Computed values

We ran GW (G₀W₀@HSE06) on Ag4Bi2O5 [Pnna] and found that its theoretical band gap is 3.13 eV.
When TiV2 [I4/mmm] is calculated with r2SCAN, the theoretical band gap is 0.00 eV.
We ran HSE06 on CdCr2SeS3 [Imm2] and found that its theoretical band gap is 1.73 eV.
When Li4TiS4 [I-42m] is calculated with HSE06, the theoretical band gap is 3.49 eV.
When Ni2Zn3Si [Fd-3m] is calculated with r2SCAN, the theoretical band gap is 0.00 eV.
We ran r2SCAN+rVV10 on RbLi2Sb [Pmmn] and found that its theoretical band gap is 1.22 eV.
When Pt2Si3 [C2/c] (no spin) is calculated with r2SCAN, the theoretical band gap is 0.00 eV.
When AgIn3P2Se2 [P-4m2] is calculated with HSE06, the theoretical band gap is 0.94 eV.
We ran HSE06 on Ca2(O2)F2 [C2/m] and found that its theoretical band gap is 5.81 eV.
We ran HSE06 on SrTe2 [I4/mcm] and found that its theoretical band gap is 0.91 eV.
When Sn2Te3 [R-3m] is calculated with r2SCAN+rVV10, the theoretical band gap is 0.00 eV.
We ran r2SCAN+rVV10 on Cs2Te2 [P63/mmc] and found that its theoretical band gap is 1.21 eV.